DFT results

DD-PBE0 on HSE06 geometries run on monoclinic ZrO2 in P2_1/c, Ta–H defect pair (Ta_Zr–H_i), charge +1, spin 1/2, about C1 symmetry, nucleus: Zr with 7 O at 2.05 to 2.28 Å, 3.43 Å from the atom with the most spin (remark: hardly checked against measurements for such a metal; this charge is never the stable one; the isotropic part is numerically unsure by about 3 MHz; the isotropic part lacks core polarization) finished: isotropic ⁹¹Zr hyperfine coupling a = -4.50 MHz
PBEsol on HSE06 geometries run on HfZrO4 in Pc, W on Hf's site next to a vacancy of O, polar orthorhombic phase, Hf and Zr in alternate (001) planes, charge 0, spin 1, on the O site with 2 Hf and 2 Zr at a mean 2.19 Å, about C1 symmetry, nucleus: Zr with 7 O at 2.04 to 2.29 Å, 3.46 Å from the atom with the most spin (remark: hardly checked against measurements for such a metal; the isotropic part is numerically unsure by about 3 MHz; the isotropic part lacks core polarization) finished: isotropic ⁹¹Zr hyperfine coupling a = -6.13 MHz